When SiCl* dissociation to Cl* and Si* on the W(110) surface is calculated with harmonic transition-state theory on rev-vdW-DF2 (remark: this method missed its lab check on barriers; the saddle is mainly another motion than the bond's breaking), the log10 of the forward rate constant in s⁻¹ (200 °C) is 7.9, the log10 of the forward rate constant in s⁻¹ (300 °C) is 8.7, the log10 of the forward rate constant in s⁻¹ (400 °C) is 9.2 and the log10 of the backward rate constant in s⁻¹ (300 °C, per site at unit coverages) is 3.1.
We ran harmonic transition-state theory on r2SCAN+rVV10//rev-vdW-DF2 on C2H2* → 2 CH* on C-precovered Rh(111) (4.0 C/nm²) (surface cell area 1.01 nm²) (remark: the same calculation in rev-vdW-DF2 missed its lab check on clean surfaces' barriers; the barrier may be far too high, as the top wasn't joined to the reactant; no saddle, as the path falls straight to the products; the slab's lower magnetic state isn't used) and found that its log10 of the forward rate constant in s⁻¹ (200 °C) is 5.4, its log10 of the forward rate constant in s⁻¹ (300 °C) is 6.7, its log10 of the forward rate constant in s⁻¹ (400 °C) is 7.6 and its log10 of the backward rate constant in s⁻¹ (300 °C, per site at unit coverages) is 4.3.
We ran harmonic transition-state theory on optB88-vdW//rev-vdW-DF2 on the formation of MoO2N* and Br* from MoO2NBr* on the Mo/N-terminated β-Mo2N(001) slab (remark: the same calculation in rev-vdW-DF2 missed its lab check on barriers) and found that its log10 of the forward rate constant in s⁻¹ (200 °C) is 12.4, its log10 of the forward rate constant in s⁻¹ (300 °C) is 12.4, its log10 of the forward rate constant in s⁻¹ (400 °C) is 12.4 and its log10 of the backward rate constant in s⁻¹ (300 °C, per site at unit coverages) is 8.7.
We ran harmonic transition-state theory on r2SCAN+rVV10//rev-vdW-DF2 on Mo(C6H6)(CO)2* → Mo(CO)2* + C6H6* on Mo(110) (remark: the same calculation in rev-vdW-DF2 missed its lab check on barriers; a much lower path may exist; DFT didn't follow the whole path) and found that its log10 of the forward rate constant in s⁻¹ (200 °C) is -10.4, its log10 of the forward rate constant in s⁻¹ (300 °C) is -6.3, its log10 of the forward rate constant in s⁻¹ (400 °C) is -3.4 and its log10 of the backward rate constant in s⁻¹ (300 °C, per site at unit coverages) is -8.5.
We ran harmonic transition-state theory on RPBE//rev-vdW-DF2 on the reaction Cu(hfac)2* + O* → Cu(CF3C(O)CC(CF3)O)(hfac)* + OH* on Cu(111) (hfac: hexafluoroacetylacetonate) and found that its log10 of the forward rate constant in s⁻¹ (200 °C, per site at unit coverages) is -0.1, its log10 of the forward rate constant in s⁻¹ (300 °C, per site at unit coverages) is 2.2, its log10 of the forward rate constant in s⁻¹ (400 °C, per site at unit coverages) is 3.8 and its log10 of the backward rate constant in s⁻¹ (300 °C, per site at unit coverages) is 5.3.
When the reaction cyclo[C(CCH3)CHCHCHCH]* → cyclo[C(CCH3)CCHCHCH]* + H* on Al/Ni-terminated NiAl(110) is calculated with harmonic transition-state theory on rev-vdW-DF2 (remark: this method missed its lab check on barriers), the log10 of the forward rate constant in s⁻¹ (200 °C) is 8.2, the log10 of the forward rate constant in s⁻¹ (300 °C) is 9.1, the log10 of the forward rate constant in s⁻¹ (400 °C) is 9.7 and the log10 of the backward rate constant in s⁻¹ (300 °C, per site at unit coverages) is 8.2.
We ran harmonic transition-state theory on r2SCAN+rVV10//rev-vdW-DF2 on the elementary step SiH2I2* → SiHI2* + H* on NiSi(111) (Ni/Si termination, Si precoverage 2.6 nm⁻²) (surface cell area 1.16 nm²) (remark: the same calculation in rev-vdW-DF2 missed its lab check on clean surfaces' barriers; DFT didn't follow the whole path) and found that its log10 of the forward rate constant in s⁻¹ (200 °C) is 8.1, its log10 of the forward rate constant in s⁻¹ (300 °C) is 8.8, its log10 of the forward rate constant in s⁻¹ (400 °C) is 9.2, its log10 of the backward rate constant in s⁻¹ (300 °C, per site at unit coverages) is 1.4 and its log10 of the reaction probability per collision from the gas (300 °C) is -3.1.
When CH3C(CH)C(CH2)CH3* → CH3C(CH)C(CH)CH3* + H* on Ru(10-11) is calculated with harmonic transition-state theory on optB88-vdW//rev-vdW-DF2 (remark: the same calculation in rev-vdW-DF2 missed its lab check on barriers), the log10 of the forward rate constant in s⁻¹ (200 °C) is 10.3, the log10 of the forward rate constant in s⁻¹ (300 °C) is 10.8, the log10 of the forward rate constant in s⁻¹ (400 °C) is 11.1 and the log10 of the backward rate constant in s⁻¹ (300 °C, per site at unit coverages) is 5.6.